crystal & symmetry & case & method & remark & result \\
\hline
Rb2TbYO4 & P-3m1, no. 164 & Y-site Zr & r2SCAN with HSE06 band edges & further charges may be stable & spectral width of the emission at T = 300 K (h⁺ capture, initial q = 0) 0.65 eV \\
TmCuGe & P63/mmc, no. 194 & isolated P impurity & r²SCAN & it replaces Ge; with a chemical potential of -1.49 eV for the replaced atom & heat of solution with respect to the pure elemental solute -2.38 eV \\